First-principles data

When wolfram (averaged over orientations, single crystal with fully diffuse surfaces) is calculated with PBEsol + a Boltzmann size-effect model, the resistivity at 295 K for a film thickness of 5 nm is 12.5 micro-ohm cm, the resistivity at 295 K for a film thickness of 10 nm is 8.93 micro-ohm cm, the resistivity at 295 K for a film thickness of 20 nm is 6.98 micro-ohm cm and the resistivity at 295 K for a film thickness of 50 nm is 5.77 micro-ohm cm. When SrAg5 [P6/mmm] (averaged over orientations, single crystal with fully diffuse surfaces) is calculated with PBEsol + a Boltzmann size-effect model (remark: not checked against measurements; its bulk resistivity comes from a calculation that missed its lab check), the resistivity at 295 K for a film thickness of 5 nm is 19.1 micro-ohm cm, the resistivity at 295 K for a film thickness of 10 nm is 13.5 micro-ohm cm, the resistivity at 295 K for a film thickness of 20 nm is 10.4 micro-ohm cm and the resistivity at 295 K for a film thickness of 50 nm is 8.43 micro-ohm cm. When beta-ZrSi [Cmcm] ((110) top surface, current along [001], single crystal with fully diffuse surfaces) is calculated with r2SCAN + a Boltzmann size-effect model (remark: not checked against measurements; its bulk resistivity comes from a calculation that missed its lab check), the resistivity at 295 K for a film thickness of 5 nm is 32.7 micro-ohm cm, the resistivity at 295 K for a film thickness of 10 nm is 22.6 micro-ohm cm and the resistivity at 295 K for a film thickness of 20 nm is 16.9 micro-ohm cm. When NbRh3 [P63/mmc] ((10-10) top surface, current in that plane and perpendicular to [0001], single crystal with fully diffuse surfaces) is calculated with r2SCAN + a Boltzmann size-effect model (remark: not checked against measurements; its bulk resistivity comes from a calculation that missed its lab check), the resistivity at 295 K for a film thickness of 5 nm is 21.6 micro-ohm cm, the resistivity at 295 K for a film thickness of 10 nm is 16.5 micro-ohm cm and the resistivity at 295 K for a film thickness of 20 nm is 13.8 micro-ohm cm. We ran r2SCAN + a Boltzmann size-effect model on B2 ruthenium monosilicide ((110) top surface, current along [001], single crystal with fully diffuse surfaces) (remark: not checked against measurements; its bulk resistivity comes from a calculation that missed its lab check) and found that its resistivity at 295 K for a film thickness of 5 nm is 16.4 micro-ohm cm, its resistivity at 295 K for a film thickness of 10 nm is 11.1 micro-ohm cm and its resistivity at 295 K for a film thickness of 20 nm is 7.95 micro-ohm cm. When Pt7Cu [Fm-3m] ((001) top surface, current along [110], single crystal with fully diffuse surfaces) is calculated with r2SCAN + a Boltzmann size-effect model (remark: not checked against measurements; its bulk resistivity comes from a calculation that missed its lab check), the resistivity at 295 K for a film thickness of 5 nm is 15.2 micro-ohm cm, the resistivity at 295 K for a film thickness of 10 nm is 12.7 micro-ohm cm and the resistivity at 295 K for a film thickness of 20 nm is 11.2 micro-ohm cm. When beta1-Cu3Al [Fm-3m] (averaged over orientations, single crystal with fully diffuse surfaces) is calculated with r2SCAN + a Boltzmann size-effect model (remark: not checked against measurements; its bulk resistivity comes from a calculation that missed its lab check; the phonons aren't converged; the lattice has imaginary phonons at 295 K in one or more functionals), the resistivity at 295 K for a film thickness of 5 nm is 10.8 micro-ohm cm, the resistivity at 295 K for a film thickness of 10 nm is 7.70 micro-ohm cm, the resistivity at 295 K for a film thickness of 20 nm is 5.98 micro-ohm cm and the resistivity at 295 K for a film thickness of 50 nm is 4.91 micro-ohm cm. When Cu2Cd Laves phase [P63/mmc] ((10-10) top surface, current along [-12-10], single crystal with fully diffuse surfaces) is calculated with r2SCAN + a Boltzmann size-effect model (remark: not checked against measurements; its bulk resistivity comes from a calculation that missed its lab check), the resistivity at 295 K for a film thickness of 5 nm is 12.3 micro-ohm cm, the resistivity at 295 K for a film thickness of 10 nm is 9.65 micro-ohm cm and the resistivity at 295 K for a film thickness of 20 nm is 8.10 micro-ohm cm. We ran r2SCAN + a Boltzmann size-effect model on Ni2In3 [P-3m1] (averaged over orientations, single crystal with fully diffuse surfaces) (remark: not checked against measurements; its bulk resistivity comes from a calculation that missed its lab check) and found that its resistivity at 295 K for a film thickness of 5 nm is 21.2 micro-ohm cm, its resistivity at 295 K for a film thickness of 10 nm is 14.8 micro-ohm cm, its resistivity at 295 K for a film thickness of 20 nm is 11.2 micro-ohm cm and its resistivity at 295 K for a film thickness of 50 nm is 8.83 micro-ohm cm. We ran r2SCAN + a Boltzmann size-effect model on LiAg2Al [Fm-3m] ((001) top surface, current in that plane and perpendicular to [110], single crystal with fully diffuse surfaces) (remark: not checked against measurements; its bulk resistivity comes from a calculation that missed its lab check) and found that its resistivity at 295 K for a film thickness of 5 nm is 12.9 micro-ohm cm, its resistivity at 295 K for a film thickness of 10 nm is 9.13 micro-ohm cm and its resistivity at 295 K for a film thickness of 20 nm is 6.98 micro-ohm cm. When L12 ScGa3 [Pm-3m] (averaged over orientations, single crystal with fully diffuse surfaces) is calculated with r2SCAN + a Boltzmann size-effect model (remark: not checked against measurements; its bulk resistivity comes from a calculation that missed its lab check), the resistivity at 295 K for a film thickness of 5 nm is 21.6 micro-ohm cm, the resistivity at 295 K for a film thickness of 10 nm is 17.1 micro-ohm cm, the resistivity at 295 K for a film thickness of 20 nm is 14.7 micro-ohm cm and the resistivity at 295 K for a film thickness of 50 nm is 13.3 micro-ohm cm. We ran RPBE + a Boltzmann size-effect model on Ni2TaAl [Fm-3m] ((001) top surface, current in that plane and perpendicular to [110], single crystal with fully diffuse surfaces) (remark: not checked against measurements; its bulk resistivity comes from a calculation that missed its lab check; the lattice has imaginary phonons at 295 K in one or more functionals) and found that its resistivity at 295 K for a film thickness of 5 nm is 70.7 micro-ohm cm, its resistivity at 295 K for a film thickness of 10 nm is 66.2 micro-ohm cm and its resistivity at 295 K for a film thickness of 20 nm is 64.0 micro-ohm cm. When LuSi [Cmcm] ((011) top surface, current along [100], single crystal with fully diffuse surfaces) is calculated with r2SCAN + a Boltzmann size-effect model (remark: not checked against measurements; its bulk resistivity comes from a calculation that missed its lab check), the resistivity at 295 K for a film thickness of 5 nm is 123 micro-ohm cm, the resistivity at 295 K for a film thickness of 10 nm is 87.4 micro-ohm cm and the resistivity at 295 K for a film thickness of 20 nm is 69.0 micro-ohm cm. We ran r2SCAN + a Boltzmann size-effect model on Ca2MgPd2 [Immm] ((001) top surface, current in that plane and perpendicular to [100], single crystal with fully diffuse surfaces) (remark: not checked against measurements; its bulk resistivity comes from a calculation that missed its lab check) and found that its resistivity at 295 K for a film thickness of 5 nm is 14.9 micro-ohm cm, its resistivity at 295 K for a film thickness of 10 nm is 11.3 micro-ohm cm and its resistivity at 295 K for a film thickness of 20 nm is 9.33 micro-ohm cm. When antifluorite Rh2As ((001) top surface, current along [110], single crystal with fully diffuse surfaces) is calculated with r2SCAN + a Boltzmann size-effect model (remark: not checked against measurements; its bulk resistivity comes from a calculation that missed its lab check), the resistivity at 295 K for a film thickness of 5 nm is 15.3 micro-ohm cm, the resistivity at 295 K for a film thickness of 10 nm is 10.1 micro-ohm cm and the resistivity at 295 K for a film thickness of 20 nm is 7.28 micro-ohm cm. We ran r2SCAN + a Boltzmann size-effect model on Cr3Si-type trimolybdenum silicide ((001) top surface, current in that plane and perpendicular to [100], single crystal with fully diffuse surfaces) (remark: not checked against measurements; its bulk resistivity comes from a calculation that missed its lab check) and found that its resistivity at 295 K for a film thickness of 5 nm is 23.2 micro-ohm cm, its resistivity at 295 K for a film thickness of 10 nm is 18.0 micro-ohm cm and its resistivity at 295 K for a film thickness of 20 nm is 15.3 micro-ohm cm. We ran r2SCAN + a Boltzmann size-effect model on Ni3Sn [Pmmn] ((010) top surface, current along [100], single crystal with fully diffuse surfaces, with the a axis shorter than b) (remark: not checked against measurements; its bulk resistivity comes from a calculation that missed its lab check) and found that its resistivity at 295 K for a film thickness of 5 nm is 15.9 micro-ohm cm, its resistivity at 295 K for a film thickness of 10 nm is 11.5 micro-ohm cm and its resistivity at 295 K for a film thickness of 20 nm is 9.12 micro-ohm cm. When L12 Al3Sc [Pm-3m] ((111) top surface, current in that plane and perpendicular to [10-1], single crystal with fully diffuse surfaces) is calculated with r2SCAN + a Boltzmann size-effect model (remark: not checked against measurements; its bulk resistivity comes from a calculation that missed its lab check), the resistivity at 295 K for a film thickness of 5 nm is 14.4 micro-ohm cm, the resistivity at 295 K for a film thickness of 10 nm is 10.8 micro-ohm cm and the resistivity at 295 K for a film thickness of 20 nm is 8.61 micro-ohm cm. When CuAuSn [I4/mmm] ((110) top surface, current along [1-10], single crystal with fully diffuse surfaces) is calculated with r2SCAN + a Boltzmann size-effect model (remark: not checked against measurements; its bulk resistivity comes from a calculation that missed its lab check), the resistivity at 295 K for a film thickness of 5 nm is 17.3 micro-ohm cm, the resistivity at 295 K for a film thickness of 10 nm is 13.2 micro-ohm cm and the resistivity at 295 K for a film thickness of 20 nm is 11.1 micro-ohm cm. When C40 NbSi2 [P6222] ((11-20) top surface, current in that plane and perpendicular to [0001], single crystal with fully diffuse surfaces) is calculated with r2SCAN + a Boltzmann size-effect model (remark: not checked against measurements; its bulk resistivity comes from a calculation that missed its lab check), the resistivity at 295 K for a film thickness of 5 nm is 63.9 micro-ohm cm, the resistivity at 295 K for a film thickness of 10 nm is 51.2 micro-ohm cm and the resistivity at 295 K for a film thickness of 20 nm is 45.0 micro-ohm cm. We ran r2SCAN + a Boltzmann size-effect model on half-Heusler NiZnSb ((001) top surface, current in that plane and perpendicular to [110], single crystal with fully diffuse surfaces) (remark: not checked against measurements; its bulk resistivity comes from a calculation that missed its lab check) and found that its resistivity at 295 K for a film thickness of 5 nm is 16.3 micro-ohm cm, its resistivity at 295 K for a film thickness of 10 nm is 12.3 micro-ohm cm and its resistivity at 295 K for a film thickness of 20 nm is 10.0 micro-ohm cm. We ran r2SCAN + a Boltzmann size-effect model on Pd2In3 [P-3m1] ((11-20) top surface, current in that plane and perpendicular to [0001], single crystal with fully diffuse surfaces) (remark: not checked against measurements; its bulk resistivity comes from a calculation that missed its lab check) and found that its resistivity at 295 K for a film thickness of 5 nm is 16.7 micro-ohm cm, its resistivity at 295 K for a film thickness of 10 nm is 12.8 micro-ohm cm and its resistivity at 295 K for a film thickness of 20 nm is 10.5 micro-ohm cm. When titanium aluminium carbide 312 [P63/mmc] ((10-10) top surface, current along [-12-10], single crystal with fully diffuse surfaces) is calculated with r2SCAN + a Boltzmann size-effect model (remark: not checked against measurements; its bulk resistivity comes from a calculation that missed its lab check), the resistivity at 295 K for a film thickness of 5 nm is 30.1 micro-ohm cm, the resistivity at 295 K for a film thickness of 10 nm is 21.3 micro-ohm cm and the resistivity at 295 K for a film thickness of 20 nm is 16.4 micro-ohm cm. When Au3In [Pmmn] ((001) top surface, current in that plane and perpendicular to [100], single crystal with fully diffuse surfaces, with the a axis shorter than b) is calculated with r2SCAN + a Boltzmann size-effect model (remark: not checked against measurements; its bulk resistivity comes from a calculation that missed its lab check), the resistivity at 295 K for a film thickness of 5 nm is 19.2 micro-ohm cm, the resistivity at 295 K for a film thickness of 10 nm is 15.9 micro-ohm cm and the resistivity at 295 K for a film thickness of 20 nm is 13.9 micro-ohm cm.